Calculated properties

With HSE06 on r2SCAN geometries, we obtain for an O atom (bonded to 2 Ga; to 3 Ga without the defect; 1.55 Å from the defect) at interstitial H (charge -1; as a hydroxyl; nearest metals Ga at 2.2 Å, Ga at 2.7 Å, Ga at 2.7 Å, Ga at 2.8 Å and In at 3.0 Å) in non-crystalline In–Ga–Zn oxide with [In]:[Ga]:[Zn] = 1:4:1 (remark: such values missed their lab check; a learned potential made the glass; metals trap two of the electrons, and in HSE06 such forms are almost never as stable as charge +1; includes a lasting rearrangement of the glass) a C_Q (e²qQ/h) of ¹⁷O of -4.39 MHz.

With LAK on r2SCAN geometries, we obtain for an O atom (bonded to 3 In; 3.63 Å from the defect) at interstitial H (charge -1; as a hydroxyl; nearest metals In at 2.5 Å, Ga at 2.6 Å, In at 2.6 Å, In at 2.7 Å and In at 3.3 Å) in amorphous oxide of In and Ga in the atomic ratio 2:1 (remark: such values missed their lab check; a learned potential made the glass; metals trap two of the electrons, and in HSE06 such forms are almost never as stable as charge +1) a C_Q (e²qQ/h) of ¹⁷O of 5.11 MHz.

Calculations on an O atom (bonded to 1 In and 2 Ga at 1.83 to 2.14 Å) in amorphous oxide of In and Ga in the atomic ratio 1:2 (defect-free, melt-quenched sample 3) with r2SCAN with semicore states (remark: such values missed their lab check; a learned potential made the glass) yield a C_Q (e²qQ/h) of ¹⁷O of 4.90 MHz.

With LAK on r2SCAN geometries, we obtain for an O atom (bonded to 3 Ga; 3.61 Å from the defect) at an O vacancy (charge 0; the missing O was bonded to 3 Ga; nearest metals Ga at 1.4 Å, Ga at 1.6 Å, Ga at 2.0 Å, Ga at 2.8 Å and Zn at 3.1 Å) in amorphous oxide of Ga and Zn in the atomic ratio 5:1 (remark: such values missed their lab check; a learned potential made the glass) a C_Q (e²qQ/h) of ¹⁷O of 4.04 MHz.